DFT results

| compound | case | functional | remark | result |
|---|---|---|---|---|
| a free-standing (100) film of 6 cation layers cut from monoclinic (P21/c) Hf0.5Zr0.5O2 | Hf and Zr in alternate planes, with 2 HF taken up on each face per 27 Å² cell | r2SCAN+rVV10 | not checked against measurements | average cation–F bond length for surface F coordinated to 1 cation 1.93 Å; mean Bader charge on surface fluorine atoms coordinated to 1 cation -0.71 e; mean cation–O bond length for 4-coordinate O at the surface 2.18 Å; mean Bader charge of 4-coordinate oxygen at the surface -1.35 e; average M–OH bond length for surface OH coordinated to 2 cations 2.14 Å; average Bader charge of surface OH bonded to 2 cations -0.65 e |
| m-HfO2 (011) slab in vacuum (P21/c, 8 cation layers) | O → 2 F substitution, 1 per 37 Å² on each side | r2SCAN+rVV10 | not checked against measurements | average cation–F bond length for surface F coordinated to 1 cation 1.90 Å; mean Bader charge on surface fluorine atoms coordinated to 1 cation -0.69 e; mean cation–F bond length for 2-coordinate F at the surface 2.13 Å; mean Bader charge of 2-coordinate fluorine at the surface -0.75 e; mean cation–O bond length for 3-coordinate O at the surface 2.10 Å; mean Bader charge of 3-coordinate oxygen at the surface -1.30 e |